Simulation summary

Calculations on Ge5Se7 in C2/m with PBEsol yield a mean distance from the Ge site to its first shell of neighbours of 2.768 Å.
With SCAN, we obtain for Mn2Ni2PdPt in P4/mmm (remark: doubtful: it includes the strain energy of another functional's geometry) an energy of formation of -0.3 eV per atom.
With r²SCAN, we obtain for sodium hydrogen selenide (NaHSe) in P21/m (remark: doubtful) a hole mass (harmonic mean over directions) of 0.711 m_e.
With PET-OMat-S (machine-learned potential), we obtain for Co2P2Y in I4/mmm (remark: without LO-TO splitting) a top optical phonon of 372 cm⁻¹.